DFT results

r2SCAN gives Cs3ClBr2 (space group P-3m1, trigonal) a formation energy of -2.15 eV/atom.
WC gives K2Zn2PAs (space group P-6m2, hexagonal) a formation energy of -0.44 eV/atom.
HSE06 predicts that Mg5PdSn (space group P4/mmm, tetragonal) (remark: doubtful: it includes the strain energy of another functional's geometry) has a formation energy of -0.39 eV/atom.
BLYP gives HfZrCN (space group P-6m2, hexagonal) (remark: doubtful: it includes the strain energy of another functional's geometry) a formation energy of -1.22 eV/atom.
PET-OMAD-S (machine-learned potential) gives Tl2CdSnTe4 (space group I-42m, tetragonal) a formation energy of -0.10 eV/atom.
PBEsol gives HfTiNbSn (space group P4mm, tetragonal) a formation energy of -0.30 eV/atom.
PET-OMat-S (machine-learned potential) gives Sr7MgSi4 (space group P-43m, cubic) a formation energy of -0.29 eV/atom.
LDA gives BaNiRhP2 (space group I-4m2, tetragonal) a formation energy of -0.92 eV/atom.
PET-OMat-S (machine-learned potential) gives K2PbSnSb2 (space group P3m1, trigonal) a formation energy of -0.31 eV/atom.
r2SCAN gives KYIn2Br6 (space group R3) a formation energy of -1.67 eV/atom.
PET-OMat-S+D3(BJ) (machine-learned potential) gives Te2PtS6 (space group C2/m, monoclinic) a formation energy of -0.17 eV/atom.
HSE06 predicts that MoPt (space group Amm2, orthorhombic) has a formation energy of -0.28 eV/atom.